DFT (r2SCAN) gives tetragonal CsCuF₄ (#140) an average volume of cesium atoms by Bader partitioning of 35.4 Å3, an average volume of copper atoms by Bader partitioning of 11.0 Å3 and an average volume of fluorine atoms by Bader partitioning of 16.8 Å3.

r2SCAN+rVV10 predicts that trigonal Cs₂In₆Ge₃Te₁₄ (#164) has an average volume of cesium atoms by Bader partitioning of 45.3 Å3, an average volume of indium atoms by Bader partitioning of 23.6 Å3, an average volume of germanium atoms by Bader partitioning of 20.2 Å3 and an average volume of tellurium atoms by Bader partitioning of 46.3 Å3.

DFT (r2SCAN) predicts that tetragonal ZrTi₂InN (#123) has an average volume of zirconium atoms by Bader partitioning of 15.2 Å3, an average volume of titanium atoms by Bader partitioning of 12.4 Å3, an average volume of indium atoms by Bader partitioning of 27.6 Å3 and an average volume of nitrogen atoms by Bader partitioning of 12.3 Å3.

r2SCAN+rVV10 gives rhombohedral K₃La₃CeS₈ (#166) an average volume of potassium atoms by Bader partitioning of 21.9 Å3, an average volume of lanthanum atoms by Bader partitioning of 21.6 Å3, an average volume of cerium atoms by Bader partitioning of 18.6 Å3 and an average volume of sulfur atoms by Bader partitioning of 36.2 Å3.

DFT (r2SCAN) gives monoclinic Ca₈Cu₂Au (#8) an average volume of calcium atoms by Bader partitioning of 22.7 Å3, an average volume of copper atoms by Bader partitioning of 57.0 Å3 and an average volume of gold atoms by Bader partitioning of 60.2 Å3.

DFT (r2SCAN) predicts that tetragonal TiTa₃Nb₄ (#123) has an average volume of titanium atoms by Bader partitioning of 11.9 Å3, an average volume of tantalum atoms by Bader partitioning of 19.5 Å3 and an average volume of niobium atoms by Bader partitioning of 18.3 Å3.

DFT (r2SCAN) gives metanatrolite (Na₂Al₂Si₃O₁₀) (#5) an average volume of sodium atoms by Bader partitioning of 9.8 Å3, an average volume of aluminum atoms by Bader partitioning of 3.5 Å3, an average volume of silicon atoms by Bader partitioning of 2.8 Å3 and an average volume of oxygen atoms by Bader partitioning of 17.7 Å3.

DFT (r2SCAN) gives orthorhombic DyCo₃P₂ (#59) an average volume of dysprosium atoms by Bader partitioning of 14.2 Å3, an average volume of cobalt atoms by Bader partitioning of 11.1 Å3 and an average volume of phosphorus atoms by Bader partitioning of 14.9 Å3.